| Crystal | Space group | Theory | Highest phonon frequency at q = 0 for the cell used in the calculation [cm-1] |
|---|---|---|---|
| hexagonal Au3CoTh2 | P-6m2 | PET-OMat-S (machine-learned potential) | 159.2 |